- CoSi2 (Fm-3m), P trapped at a vacancy of Si: RPBE on rescaled r2SCAN geometries (remark: not checked against measurements) log10 of the vacancy concentration per host atom required to trap 50% of the P at 100 °C -39.7, log10 of the vacancy concentration per host atom required to trap 50% of the P at 400 °C -21.9, log10 of the vacancy concentration per host atom required to trap 50% of the P at 800 °C -13.6
- HfN (Fm-3m, cubic), one P atom captured by the N monovacancy: PBEsol on rescaled r2SCAN geometries (remark: not checked against measurements; the small cell strains the interstitial, raising its energy) log10 of the vacancy concentration per host atom required to trap 50% of the P at 100 °C -79.6, log10 of the vacancy concentration per host atom required to trap 50% of the P at 400 °C -43.9, log10 of the vacancy concentration per host atom required to trap 50% of the P at 800 °C -27.3
- TaN (P-62m, hexagonal), one P atom captured by the Ta monovacancy, the lowest of the inequivalent Ta sites: r2SCAN (remark: not checked against measurements; the small cell strains the interstitial, raising its energy; includes the vacancy's move to another kind of site) log10 of the vacancy concentration per host atom required to trap 50% of the P at 100 °C -49.0, log10 of the vacancy concentration per host atom required to trap 50% of the P at 400 °C -27.2, log10 of the vacancy concentration per host atom required to trap 50% of the P at 800 °C -17.0